First-principles data

Au1 Pd2 Te6 (P-31m) (P-31m order with 33% unlike pairs) was studied in OFR2, where its electronic density of states near the Fermi level (within about 0.4 eV) equals 0.532 states/eV per atom. Co5 Sb5 V4 (I-4) (+1% biaxial strain in the (100) plane) was studied in WC (remark: doubtful), where its harmonic average of the effective mass of holes over crystal directions equals 1.644 m0. Al1 C2 Ge1 Mo4 (P-6m2) (-1.2% biaxial strain in the (10-10) plane) was studied in DFT-r2SCAN, where its atomic volume equals 13 Å³ per atom. Ni1 Ta4 (I4/m) was studied in DFT (LDA), where its electronic density of states near the Fermi level (within about 0.2 eV) equals 1.083 states/eV per atom.